Simulation summary

When XeF₂ on p(2×1)-O/W(110), 0.5 ML O in threefold hollows (coverage 0.88 per nm², reacted: split into Xe (unbound) and 2 × F (on W), 2 Xe-F bonds opened) is calculated with r²SCAN+rVV10, the shortest F_ads–W_surf bond distance is 2.11 angstrom.